Simulation summary

Within rev-vdW-DF2, the reaction Ni(dmap)2* → Ni(dmap)* + dmap* on Al/Ni-terminated NiAl(110) precovered with 12.2 Al per nm² (1.64 nm² cell, dmap: 1-dimethylamino-2-propoxide) (remark: the saddle is mainly another motion than the bond's breaking; DFT didn't follow the whole path; further bonds break past the saddle) is found to have a d(Ni–N) at the transition state for the bond being cleaved of 2.05 Å, a magnitude of the imaginary vibrational wavenumber at the saddle point, slab kept rigid of 49 1/cm, a Q_ads^TS (Bader, net) of -1.06 e and a zero-point energy contribution to the forward activation barrier of -0.02 eV.